DFT results

r2SCAN-D4/SMD//B3LYP-D4 predicts that H₃PO₄ attack on a Ga(OH)₂(H₂O)-AsH₂ cluster representing GaAs with Ga–As bond rupture in aqueous medium (6 further explicit waters, etchant at 1 mol/L, a path on which the metal first binds the new group) (remark: this method missed its lab check; includes the metal's uptake of water; the metal may hold too few waters) has a free energy of the pre-reaction complex with respect to the isolated reactants at 25 °C of -34.7 kJ/mol, a G_rel of the 1st TS (forming Ga–O bond, 25 °C, zero at separated reactants) of -9.8 kJ/mol, a relative free energy ΔG of IM1 at 25 °C (bond still intact, new ligand other than water at the metal centre, separated reactants taken as zero) of -54.4 kJ/mol, a free energy of the hydrogen-transfer transition state TS2 with respect to the isolated reactants at 25 °C of 12.7 kJ/mol and a relative free energy of the bond-intact second intermediate bearing a new non-aqua ligand on the metal (25 °C, sum of isolated reactants set to zero) of -14.0 kJ/mol. DLPNO-CCSD(T)/CBS//B3LYP-D4 plus ωB97M-V/SMD solvation predicts that HF attack on a SiH(OH)₂-GeH₃ cluster representing SiGe with Si–Ge bond rupture in aqueous medium (3 further explicit waters, etchant at 1 mol/L, associative path) (remark: this method missed its lab check) has a free energy of the pre-reaction complex with respect to the isolated reactants at 25 °C of 22.2 kJ/mol, a free energy of activation from the separated reactants to the first transition state at 25 °C (Si–F bond formation with 2 hydrogen transfers) of 65.8 kJ/mol, a relative free energy ΔG of the adduct IM1 at 25 °C (separated reactants taken as zero) of 57.1 kJ/mol, a G_rel(TS2) at 25 °C (Si–Ge bond rupture, isolated reactants = 0) of 61.7 kJ/mol, a G(INT2) − G(separated reactants) at 25 °C (bond broken, new group on the center) of 35.9 kJ/mol and a Gibbs free energy of the product complex relative to the separated reactants at 25 °C of -103.7 kJ/mol. optB88-vdW//rev-vdW-DF2 gives the reaction SiCl* + H* → HCl* + Si* on Si-terminated tetragonal MoSi2(112) precovered with 14.5 O per nm² (1.24 nm² cell) (remark: the same calculation in rev-vdW-DF2 missed its lab check on clean surfaces' barriers; the surface itself rearranges; the layer rearranges into a higher form than its reference, and a lower one may exist; the layer has a lower arrangement that the search missed; the barrier may be too high, as the path starts above the reactants' lowest state; may include a further rebuilding of the surface) an activation energy Ea (reference: reactants adsorbed separately) of 4.03 eV and a reverse activation energy relative to the separately adsorbed products of 1.18 eV. r2SCAN-D4//ωB97X-D3(BJ) predicts that the gas-phase ion-pair formation e⁻ + ZnMe(OPh) → Zn(OPh)⁻ + CH3⁺ + e⁻ (remark: not checked against measurements) has a thermodynamic energy threshold E_thr at 0 K of 10.97 eV.